r2SCAN run on stibnite S3Sb2 finished: Young's modulus of a randomly oriented polycrystal = 32.6 GPa, effective isotropic Poisson ratio = 0.253, elastic modulus C11 = 21.8 GPa, elastic modulus C12 = 13.3 GPa, elastic modulus C13 = 9.5 GPa, elastic modulus C33 = 33.5 GPa
r2SCAN run on hexagonal B2V finished: Young's modulus of a randomly oriented polycrystal = 596 GPa, elastic modulus C11 = 718 GPa, elastic modulus C12 = 122 GPa, elastic modulus C33 = 513 GPa, elastic modulus C44 = 234 GPa; vs experiment: Young's modulus 510 GPa